InTe, sheet
functional: HSE06
calculated largest Eg near the Fermi energy: 2.411 eV
calculated E_gap (HOMO-LUMO): 2.411 eV